Computed values

Hf₂ZrTi₃Sn₃ (Amm2, orthorhombic) by HSE (remark: doubtful: it includes the strain energy of another functional's geometry) => energy of formation -0.44 eV per atom
Cd₂Zn₄S₂Te₃Se (C2, monoclinic) by r²SCAN => energy of formation -0.52 eV per atom
YHfSb (P4/nmm, tetragonal) by LDA => energy of formation -0.81 eV per atom
Mg₃RhPt₂In₃ (P-62m, hexagonal) by HSE (remark: doubtful: it includes the strain energy of another functional's geometry) => energy of formation -0.64 eV per atom
ZrSn₃S₄Se₄ (C2/m, monoclinic) by MS0 (remark: doubtful: it includes the strain energy of another functional's geometry) => energy of formation -0.61 eV per atom
IrCo₃Te₈ (C2/m, monoclinic), 2D sheet, 1L by rVV10 => energy of formation 0.04 eV per atom
CaAu₂GaGe (P4/nmm, tetragonal) by PET-OMAD-S (machine-learned potential) => energy of formation -0.55 eV per atom
HfZrTi₆Pd₈In₄Sb₄ (C2, monoclinic) by HSE => energy of formation -0.71 eV per atom
SnPt₂STe₃Se₂ (Cm, monoclinic) by r²SCAN+D3(BJ) => energy of formation -0.35 eV per atom
ScCuSSe (C2/m, monoclinic) by r²SCAN+D3(BJ) => energy of formation -1.44 eV per atom
Fe₂GeSi (P4/mmm, tetragonal) by r²SCAN => energy of formation 0.05 eV per atom
In₅Ga₂AsSb₆ (Cm, monoclinic) by PET-OMat-S (machine-learned potential) => energy of formation -0.12 eV per atom
TiIrAl₂ (I-4m2, tetragonal) by MS-B86bl (remark: doubtful: it includes the strain energy of another functional's geometry) => energy of formation -0.67 eV per atom
Bi5SbS3Te6 (Cm), sheet, 1 layer by LDA => energy of formation -0.17 eV per atom
MgSc₂Zn (Fm-3m, cubic) by BLYP (remark: doubtful: it includes the strain energy of another functional's geometry) => energy of formation -0.17 eV per atom
BaGeAsP (I212121) by MACE-MPA-0 (machine-learned potential) => energy of formation -0.56 eV per atom
InGa₃Al₂N₆ (P31m, trigonal) by r²SCAN+rVV10 => energy of formation -0.93 eV per atom
Ag3Al (C2/m) by HSE (remark: doubtful: it includes the strain energy of another functional's geometry) => energy of formation -0.05 eV per atom
Ti₃Cu₆Al (Amm2, orthorhombic) by LDA (remark: doubtful: it includes the strain energy of another functional's geometry) => energy of formation -0.15 eV per atom
VSnPtS₆ (Cm, monoclinic), 2D sheet, 1L by HSE06+D3(BJ) (remark: doubtful: it includes the strain energy of another functional's geometry) => energy of formation -0.54 eV per atom
Ru₃IrS₈ (R-3, rhombohedral) by MACE-MPA-0 (machine-learned potential) => energy of formation -0.52 eV per atom
MgYAu₂Zn₂ (P-3m1, trigonal) by PET-MAD-S 1.6 (machine-learned potential) => energy of formation -0.62 eV per atom
Ti₇C₂N₅ (C2/m, monoclinic) by SevenNet-0 (machine-learned potential) => energy of formation -1.56 eV per atom
Mg₃RhCu₂In₃ (P-62m, hexagonal) by SOGGA (remark: doubtful: it includes the strain energy of another functional's geometry) => energy of formation -0.15 eV per atom
Sc4SeS3Te2 (Cm) by rVV10 => energy of formation -1.64 eV per atom
In4S3Se3 (C2) by PET-MAD-S 1.6 (machine-learned potential) => energy of formation -0.69 eV per atom
NaZnHgGaO₄ (I-4, tetragonal) by GGA-PBEsol => energy of formation -1.39 eV per atom
Ca₂Fe₂P₂CN (Imma, orthorhombic) by GGA-PBEsol => energy of formation -0.71 eV per atom
SrLaGe₄ (I-4m2, tetragonal) by GGA-PBEsol => energy of formation -0.62 eV per atom
Sr₂Mg₆Zn₃ (P-62m, hexagonal) by r²SCAN+D3(BJ)-ATM (remark: doubtful: it includes the strain energy of another functional's geometry) => energy of formation -0.06 eV per atom
Mg₂Au₃Ag₄ (C2/m, monoclinic) by r²SCAN => energy of formation -0.27 eV per atom
CsBF₄ (Pnma, orthorhombic) by GGA-PBEsol => energy of formation -3.07 eV per atom [experimental value: formation enthalpy = -1887.8 kJ/mol, or -3.261 eV/atom (298 K)]